Simulation summary

At the r2SCAN level, C_{i}^× in AgSn2 in I4/mmm (27-atom cell, Ag-rich growth conditions) shows an E_f of 3.15 eV. According to r2SCAN, V_{C}^× (next to 3 Mo and 3 Ti) in Ti2Mo2C3 in R-3m (28-atom cell, chemical potentials of the pure elements) has an E_f of 1.99 eV.